With r2SCAN + T-matrix and Boltzmann transport, we obtain for Cl on C's site in C (Fd-3m) (charge +1, no free-carrier scattering, 1e20 defects/cm³) (remark: this method missed its lab check on dopants that give free carriers) a mean phonon-defect scattering rate from the mass change alone (4 THz) of 0.18 ns⁻¹, a mean phonon-defect scattering rate from the mass change alone (6 THz) of 1.1 ns⁻¹, a mean phonon-defect scattering rate from the mass change alone (8 THz) of 5.0 ns⁻¹, a mean phonon-defect scattering rate from the mass change alone (12 THz) of 82 ns⁻¹, a mean phonon-defect scattering rate from the mass change alone (16 THz) of 140 ns⁻¹ and a mean phonon-defect scattering rate from the mass change alone (24 THz) of 68 ns⁻¹.
Calculations on Sn on Si's site in 3C-SiC (F-43m) (neutral, 1e20 defects/cm³) with r2SCAN + T-matrix and Boltzmann transport (remark: this method missed its lab check) yield a mean phonon-defect scattering rate from the mass change alone (2 THz) of 0.89 ns⁻¹, a mean phonon-defect scattering rate from the mass change alone (3 THz) of 7.1 ns⁻¹, a mean phonon-defect scattering rate from the mass change alone (4 THz) of 52 ns⁻¹, a mean phonon-defect scattering rate from the mass change alone (6 THz) of 320 ns⁻¹, a mean phonon-defect scattering rate from the mass change alone (8 THz) of 82 ns⁻¹ and a mean phonon-defect scattering rate from the mass change alone (12 THz) of 59 ns⁻¹.
Calculations on Ca at the Zn position (CaZn) in zincite (zinc monoxide) (charge q = 0, n$_{def}$ = 1×10²⁰ cm⁻³) with PBEsol (partly with r2SCAN force constants) + T-matrix and Boltzmann transport (remark: the same calculation in r2SCAN missed its lab check; the longest shear waves are probably too slow) yield a mean phonon-defect scattering rate from the mass change alone (0.5 THz) of 0.0019 ns⁻¹ and a mean phonon-defect scattering rate from the mass change alone (1 THz) of 0.028 ns⁻¹.
Calculations on Nb at the Sn position (NbSn) in tetragonal rutile tin(IV) oxide (+1 charge state, 1 × 10²⁰ defects per cm³, excluding phonon scattering by free carriers) with PBEsol (partly with r2SCAN force constants) + T-matrix and Boltzmann transport (remark: the same calculation in r2SCAN missed its lab check on dopants that give free carriers; the change in the bonds probably reaches beyond the atoms calculated) yield a mean phonon-defect scattering rate from the mass change alone (1.5 THz) of 0.047 ns⁻¹, a mean phonon-defect scattering rate from the mass change alone (2 THz) of 0.18 ns⁻¹, a mean phonon-defect scattering rate from the mass change alone (3 THz) of 2.0 ns⁻¹, a mean phonon-defect scattering rate from the mass change alone (4 THz) of 6.0 ns⁻¹, a mean phonon-defect scattering rate from the mass change alone (6 THz) of 5.2 ns⁻¹ and a mean phonon-defect scattering rate from the mass change alone (8 THz) of 7.9 ns⁻¹.
With HSE06 (partly with r2SCAN force constants) + T-matrix and Boltzmann transport, we obtain for P at the Ge position (PGe) in rutile germanium(IV) oxide (P4$_{2}$/mnm) (+1 charge state, 1 × 10²⁰ defects per cm³, excluding phonon scattering by free carriers) (remark: the same calculation in r2SCAN missed its lab check on dopants that give free carriers) a mean phonon-defect scattering rate from the mass change alone (1.5 THz) of 0.049 ns⁻¹, a mean phonon-defect scattering rate from the mass change alone (2 THz) of 0.15 ns⁻¹, a mean phonon-defect scattering rate from the mass change alone (3 THz) of 0.81 ns⁻¹, a mean phonon-defect scattering rate from the mass change alone (4 THz) of 3.3 ns⁻¹, a mean phonon-defect scattering rate from the mass change alone (6 THz) of 27 ns⁻¹ and a mean phonon-defect scattering rate from the mass change alone (8 THz) of 50 ns⁻¹.
Calculations on Ru at the B position (RuB) in cubic boron monoarsenide (+1 charge state, 1 × 10²⁰ defects per cm³, excluding phonon scattering by free carriers) with r2SCAN + T-matrix and Boltzmann transport (remark: this method missed its lab check on dopants that give free carriers) yield a mean phonon-defect scattering rate from the mass change alone (1.5 THz) of 0.40 ns⁻¹, a mean phonon-defect scattering rate from the mass change alone (2 THz) of 1.6 ns⁻¹, a mean phonon-defect scattering rate from the mass change alone (3 THz) of 18 ns⁻¹, a mean phonon-defect scattering rate from the mass change alone (4 THz) of 100 ns⁻¹, a mean phonon-defect scattering rate from the mass change alone (6 THz) of 33 ns⁻¹ and a mean phonon-defect scattering rate from the mass change alone (8 THz) of 38 ns⁻¹.
Calculations on B at the In position (BIn) in bixbyite diindium trioxide (Ia-3) (off-center B at the In(C2) site, vacancy-interstitial-like geometry, charge-neutral, defect density 1e20 cm⁻³) with HSE06 (partly with r2SCAN force constants) + T-matrix and Boltzmann transport (remark: the same calculation in r2SCAN missed its lab check) yield a mean phonon-defect scattering rate from the mass change alone (0.5 THz) of 0.012 ns⁻¹, a mean phonon-defect scattering rate from the mass change alone (1 THz) of 0.17 ns⁻¹, a mean phonon-defect scattering rate from the mass change alone (1.5 THz) of 0.80 ns⁻¹, a mean phonon-defect scattering rate from the mass change alone (2 THz) of 2.3 ns⁻¹, a mean phonon-defect scattering rate from the mass change alone (3 THz) of 11 ns⁻¹ and a mean phonon-defect scattering rate from the mass change alone (4 THz) of 35 ns⁻¹.
With PBEsol (partly with r2SCAN force constants) + T-matrix and Boltzmann transport, we obtain for Fe at the Al position (FeAl) in corundum (aluminum(III) oxide) (neutral charge state, spin moment 5 μ$_{B}$, defect density 1×10²⁰ cm⁻³) (remark: the same calculation in r2SCAN missed its lab check; leaves out scattering by the defect's spin or reorientation) a mean phonon-defect scattering rate from the mass change alone (2 THz) of 0.10 ns⁻¹, a mean phonon-defect scattering rate from the mass change alone (3 THz) of 0.64 ns⁻¹, a mean phonon-defect scattering rate from the mass change alone (4 THz) of 2.9 ns⁻¹, a mean phonon-defect scattering rate from the mass change alone (6 THz) of 49 ns⁻¹, a mean phonon-defect scattering rate from the mass change alone (8 THz) of 66 ns⁻¹ and a mean phonon-defect scattering rate from the mass change alone (12 THz) of 30 ns⁻¹.
With r2SCAN + T-matrix and Boltzmann transport, we obtain for Sn on Al's site in wurtzite AlN (P63mc) (charge -1, no free-carrier scattering, 1e20 defects/cm³) (remark: this method missed its lab check on dopants that give free carriers) a mean phonon-defect scattering rate from the mass change alone (2 THz) of 1.8 ns⁻¹, a mean phonon-defect scattering rate from the mass change alone (3 THz) of 17 ns⁻¹, a mean phonon-defect scattering rate from the mass change alone (4 THz) of 150 ns⁻¹, a mean phonon-defect scattering rate from the mass change alone (6 THz) of 150 ns⁻¹, a mean phonon-defect scattering rate from the mass change alone (8 THz) of 58 ns⁻¹ and a mean phonon-defect scattering rate from the mass change alone (12 THz) of 69 ns⁻¹.
Calculations on Si at the Zn position (SiZn) in IGZO (R3m) (ordered cell, defect charge +2, defect density 1e20 cm⁻³, scattering by free carriers not included) with PBEsol (partly with r2SCAN force constants) + T-matrix and Boltzmann transport (remark: the same calculation in r2SCAN missed its lab check on dopants that give free carriers; the real, disordered material conducts heat much less well) yield a mean phonon-defect scattering rate from the mass change alone (0.5 THz) of 0.0018 ns⁻¹, a mean phonon-defect scattering rate from the mass change alone (1 THz) of 0.029 ns⁻¹, a mean phonon-defect scattering rate from the mass change alone (1.5 THz) of 0.15 ns⁻¹, a mean phonon-defect scattering rate from the mass change alone (2 THz) of 0.59 ns⁻¹, a mean phonon-defect scattering rate from the mass change alone (3 THz) of 7.7 ns⁻¹ and a mean phonon-defect scattering rate from the mass change alone (4 THz) of 18 ns⁻¹.
Calculations on Sb at the B position (SbB) in zincblende boron monophosphide (defect charge +1, spin moment 1 μ$_{B}$, 1×10²⁰ defects per cm³, phonon-electron scattering not included) with HSE06 (partly with r2SCAN force constants) + T-matrix and Boltzmann transport (remark: the same calculation in r2SCAN missed its lab check on dopants that give free carriers; leaves out scattering by the defect's spin or reorientation; from a small supercell, whose images affect the defect strongly) yield a mean phonon-defect scattering rate from the mass change alone (1.5 THz) of 0.53 ns⁻¹, a mean phonon-defect scattering rate from the mass change alone (2 THz) of 2.0 ns⁻¹, a mean phonon-defect scattering rate from the mass change alone (3 THz) of 21 ns⁻¹, a mean phonon-defect scattering rate from the mass change alone (4 THz) of 290 ns⁻¹, a mean phonon-defect scattering rate from the mass change alone (6 THz) of 120 ns⁻¹ and a mean phonon-defect scattering rate from the mass change alone (8 THz) of 76 ns⁻¹.
Calculations on B on Al's site in AlSb (F-43m) (neutral, 1e20 defects/cm³) with r2SCAN + T-matrix and Boltzmann transport (remark: this method missed its lab check) yield a mean phonon-defect scattering rate from the mass change alone (0.5 THz) of 0.0012 ns⁻¹, a mean phonon-defect scattering rate from the mass change alone (1 THz) of 0.023 ns⁻¹, a mean phonon-defect scattering rate from the mass change alone (1.5 THz) of 0.21 ns⁻¹, a mean phonon-defect scattering rate from the mass change alone (2 THz) of 1.1 ns⁻¹ and a mean phonon-defect scattering rate from the mass change alone (3 THz) of 1.9 ns⁻¹.
With PBEsol (partly with r2SCAN force constants) + T-matrix and Boltzmann transport, we obtain for Fe on Ga's site in beta-Ga2O3 (C2/m) (octahedral Ga site, charge +2, 3 unpaired electrons, no free-carrier scattering, 1e20 defects/cm³) (remark: the same calculation in r2SCAN missed its lab check on dopants that give free carriers; leaves out scattering by the defect's spin or reorientation; the change in the bonds probably reaches beyond the atoms calculated; the longest shear waves are probably too slow; sensitive to a small gap between the defect's levels) a mean phonon-defect scattering rate from the mass change alone (1 THz) of 0.0036 ns⁻¹.
Calculations on Ba at the Ga position (BaGa) in α-gallium mononitride (-1 charge state, 1 × 10²⁰ defects per cm³, excluding phonon scattering by free carriers) with PBEsol (partly with r2SCAN force constants) + T-matrix and Boltzmann transport (remark: the same calculation in r2SCAN missed its lab check on dopants that give free carriers; from a small supercell, whose images affect the defect strongly) yield a mean phonon-defect scattering rate from the mass change alone (1 THz) of 0.050 ns⁻¹, a mean phonon-defect scattering rate from the mass change alone (1.5 THz) of 0.29 ns⁻¹, a mean phonon-defect scattering rate from the mass change alone (2 THz) of 1.2 ns⁻¹, a mean phonon-defect scattering rate from the mass change alone (3 THz) of 15 ns⁻¹, a mean phonon-defect scattering rate from the mass change alone (4 THz) of 64 ns⁻¹ and a mean phonon-defect scattering rate from the mass change alone (6 THz) of 24 ns⁻¹.
With r2SCAN + T-matrix and Boltzmann transport, we obtain for As at the B position (AsB) in c-boron nitride (+2 charge state, 1 × 10²⁰ defects per cm³, excluding phonon scattering by free carriers) (remark: this method missed its lab check on dopants that give free carriers) a mean phonon-defect scattering rate from the mass change alone (3 THz) of 0.75 ns⁻¹, a mean phonon-defect scattering rate from the mass change alone (4 THz) of 3.1 ns⁻¹, a mean phonon-defect scattering rate from the mass change alone (6 THz) of 41 ns⁻¹, a mean phonon-defect scattering rate from the mass change alone (8 THz) of 500 ns⁻¹, a mean phonon-defect scattering rate from the mass change alone (12 THz) of 100 ns⁻¹ and a mean phonon-defect scattering rate from the mass change alone (16 THz) of 63 ns⁻¹.
Calculations on a N substitutional (NSi) in diamond cubic elemental silicon (Fd-3m) (neutral, off-center N, 1 unpaired electron, defect concentration 1×10²⁰ cm⁻³) with r2SCAN + T-matrix and Boltzmann transport (remark: this method missed its lab check; leaves out scattering by the defect's spin or reorientation) yield a mean phonon-defect scattering rate from the mass change alone (1 THz) of 0.0065 ns⁻¹, a mean phonon-defect scattering rate from the mass change alone (1.5 THz) of 0.034 ns⁻¹, a mean phonon-defect scattering rate from the mass change alone (2 THz) of 0.11 ns⁻¹, a mean phonon-defect scattering rate from the mass change alone (3 THz) of 0.75 ns⁻¹, a mean phonon-defect scattering rate from the mass change alone (4 THz) of 4.6 ns⁻¹ and a mean phonon-defect scattering rate from the mass change alone (6 THz) of 17 ns⁻¹.